Pm-3m ScRh3(100) on Cmc21 Bi2GeO5(100) by r2SCAN+rVV10 (remark: this method failed a lab check: work of separation) -> work of separation 2.93 J/m²
tetragonal LiOH(001) on a cubic Si(100) substrate by r2SCAN+rVV10 -> work of separation 0.203 J/m², shortest distance across 2.48 Å, interface dipole -0.780 eV